Hf2ZrCN2 [P-3m1]; LAK; density of states within about 0.4 eV of the Fermi level: 0.268 states/eV per atom
ordered AlP0.5As0.5 [P-3m1, no. 164], Be substituting for Al (site 2 of 5), site fraction 1/24; DFT-PBE; density of states within about 0.4 eV of the Fermi level: 0.223 states/eV per atom
ordered Hf0.2Ti0.8N [R-3m, no. 166]; DFT-PBEsol; density of states within about 0.4 eV of the Fermi level: 0.381 states/eV per atom
ordered WSe0.5Te1.5 [Pm, no. 6]; r2SCAN+rVV10; density of states within about 0.4 eV of the Fermi level: 0.247 states/eV per atom
Sr2Co2O5 [P4/mmm, no. 123], neutral Co vacancy defect (14-fold site), 36-atom simulation cell; DFT-PBE (remark: doubtful); density of states within about 0.4 eV of the Fermi level: 0.425 states/eV per atom; spin polarisation near the Fermi level: -82.98 %
Ta3CN2 [R32, no. 155]; DFT-PBEsol; density of states within about 0.4 eV of the Fermi level: 0.417 states/eV per atom; highest zone-centre vibration of the computed cell: 651.4 cm⁻¹; energy of mixing from TaN and TaC in the P-6m2 structure: -33.27 meV/atom
ordered NbPSe0.5S0.5 [C2, no. 5]; DFT-PBEsol (remark: doubtful: the average over energy may be far from the value at the Fermi level itself, and can even change the other way); density of states within about 0.4 eV of the Fermi level: 0.505 states/eV per atom
rock-salt titanium nitride [Fm-3m, no. 225], neutral Ti vacancy defect, 32-atom simulation cell; LAK; density of states within about 0.4 eV of the Fermi level: 0.407 states/eV per atom